According to RPBE//rev-vdW-DF2, the reaction Ru(EtCp)(dmpd)* + H* → Ru(EtCp)* + Hdmpd* on Ru(10-11) (Hdmpd: 2,4-dimethyl-1,3-pentadiene, dmpd: 2,4-dimethylpentadienyl) (remark: this method puts whole depositions too far uphill) has a ΔE<sub>rxn</sub> (species adsorbed separately) of -2.71 eV. At the RPBE//rev-vdW-DF2 level, transfer of the cyclo-C(CH<sub>2</sub>CH<sub>2</sub>)CHCHCHCH ligand from the Mo adatom of Mo(cyclo-C(CH<sub>2</sub>CH<sub>2</sub>)CHCHCHCH)* to the Mo(110) surface (remark: this method puts whole depositions too far uphill) shows a ΔE<sub>rxn</sub> (species adsorbed separately) of -0.34 eV.